DFT results

Compound & Symmetry & Functional & Mean distance from Ag to its 4 nearest neighbours [Å] \\
\hline
monoclinic Sr$_{2}$UAg$_{2}$S$_{5}$ & C2/m, monoclinic & DFT (PBEsol) & 2.510 \\